First-principles data

InMe3 adsorbed on α-cristobalite SiO2(101) with 4.9 Si-CH3 per nm², 0.61 intact molecules per nm² by RPBE-D3//r2SCAN+rVV10 (remark: not checked against measurements) → adsorption energy (negative if bound) -0.53 eV
SiH3 adsorbed on amorphous HfO2 with 6.7 OH per nm², coverage 0.84 per nm², intact by r2SCAN+rVV10 (remark: not checked against measurements; one small patch, and a learned potential made the glass) → adsorption energy (negative if bound) -0.94 eV